DFT results

hybrid DFT (HSE06) run on SiO2 on the polar faces of 4H-SiC, C atom (bonded to 4 Si at 1.87 to 1.88 Å; 3.2 Å from the defect's centre; 3.8 Å into the 4H-SiC from the interface at the Si face (0001) of 4H-SiC) at a C vacancy (charge 0; 6.4 Å into the 4H-SiC from the interface at the Si face (0001) of 4H-SiC) in a stack (remark: one small model of the interface) finished: ground-state intrinsic atomic orbital (IAO) charge on the carbon atom = -1.05 e